{"formula": "Ti4NiAg", "sg": "P4/mmm", "case": "on the lattice of Ti4NiCu", "xc": "HSE06", "remark": "without LO-TO splitting", "highest optical phonon frequency at Γ [cm-1]": 354}
{"formula": "AuTa2Si", "sg": "P4/mmm", "xc": "HSEsol", "remark": "without LO-TO splitting", "highest optical phonon frequency at Γ [cm-1]": 404}
{"formula": "Ga3Ca4LiN6", "sg": "Im-3m", "xc": "LDA", "remark": "without LO-TO splitting", "highest optical phonon frequency at Γ [cm-1]": 972}
{"formula": "GaHg3La4", "sg": "R-3m", "xc": "PET-OMAD-S (machine-learned potential)", "remark": "without LO-TO splitting", "highest optical phonon frequency at Γ [cm-1]": 117}
{"formula": "Al4AgSi", "sg": "I41/amd", "xc": "SevenNet-0 (machine-learned potential)", "remark": "without LO-TO splitting", "highest optical phonon frequency at Γ [cm-1]": 308}
{"formula": "AgPS", "sg": "Pnma", "case": "+2.4% biaxial strain in the (001) plane, other dimensions held", "xc": "PBEsol", "remark": "without LO-TO splitting", "highest optical phonon frequency at Γ [cm-1]": 483}
{"formula": "NbZr", "sg": "Pm-3m", "xc": "PBEsol", "remark": "without LO-TO splitting", "highest optical phonon frequency at Γ [cm-1]": 185}
{"formula": "Ti2TaHfN2", "sg": "Pm", "xc": "PBEsol", "remark": "without LO-TO splitting", "highest optical phonon frequency at Γ [cm-1]": 606}
{"formula": "Hf3TeSe5", "sg": "P31m", "xc": "HSE06+D3(BJ)", "remark": "without LO-TO splitting", "highest optical phonon frequency at Γ [cm-1]": 228}
{"formula": "vanadium aluminium carbide MAX phase", "case": "under uniaxial strain of +4.5% in the [1-100] direction", "xc": "HISS", "remark": "without LO-TO splitting", "highest optical phonon frequency at Γ [cm-1]": 730}
{"formula": "LaInO3 (lanthanum indium oxide)", "sg": "P63/mmc", "case": "under uniaxial strain of -3% in the [11-20] direction", "xc": "r2SCAN", "remark": "without LO-TO splitting", "highest optical phonon frequency at Γ [cm-1]": 631}
{"formula": "BeHgZnS3", "sg": "Imm2", "xc": "PET-OMat-S (machine-learned potential)", "remark": "without LO-TO splitting", "highest optical phonon frequency at Γ [cm-1]": 525}